First-principles data

DFT (r2SCAN) predicts that an In atom (bonded to 5 O; 2.93 Å from the defect) at an O vacancy (charge 0; the missing O was bonded to 1 In, 1 Ga and 2 Zn; nearest metals Zn at 1.6 Å, Ga at 1.8 Å, Zn at 1.8 Å, In at 2.9 Å and Zn at 3.4 Å) in amorphous multicomponent oxide with In, Ga and Zn cations in a mole ratio of 2:1:2 (remark: such values missed their lab check, which had only other elements; a learned potential made the glass) has a ¹¹⁵In nuclear quadrupole coupling constant (C_Q) of 268 MHz and a quadrupolar asymmetry of 0.65.
LAK on r2SCAN geometries predicts that an In atom (bonded to 5 O at 2.04 to 2.40 Å) in amorphous InGaZnO4 cooled from the melt at 3 K/ps (defect-free, quenched sample 4) (remark: such values missed their lab check, which had only other elements; a learned potential made the glass) has a ¹¹⁵In nuclear quadrupole coupling constant (C_Q) of -192 MHz.
DFT (r2SCAN) gives an In atom (bonded to 5 O; to 6 O without the defect; 2.49 Å from the defect) at an O vacancy holding two H (charge 0; as two H on metals; the missing O was bonded to 3 In and 1 Zn; nearest metals Zn at 2.1 Å, In at 2.2 Å, In at 2.3 Å, In at 2.5 Å and Zn at 3.1 Å) in amorphous In-Ga-Zn oxide (In:Ga:Zn = 4:2:3) (remark: such values missed their lab check, which had only other elements; a learned potential made the glass) a ¹¹⁵In nuclear quadrupole coupling constant (C_Q) of 350 MHz and a quadrupolar asymmetry of 0.71.
HSE06 on r2SCAN geometries predicts that an In atom (bonded to 6 O at 2.13 to 2.49 Å) in amorphous multicomponent oxide with In, Ga and Zn cations in a mole ratio of 3:1:2 (defect-free, quenched sample 3) (remark: such values missed their lab check, which had only other elements; a learned potential made the glass) has a ¹¹⁵In nuclear quadrupole coupling constant (C_Q) of 214 MHz.